compound	system	functional	remark	quadrupolar coupling constant χ of oxygen-17 [MHz]	net unpaired spin inside the atomic Voronoi polyhedron [electrons]
alpha-quartz SiO$_{2}$	Sc atom occupying a Si lattice site, charge 0, spin 1/2, about C1 symmetry, nucleus: O with 1 Si at 1.67 Å and 1 Sc at 2.11 Å, with the most spin	r²SCAN on HSE06 geometries	HSE06, which gave the structure, may spread the hole too far	-10.9	0.679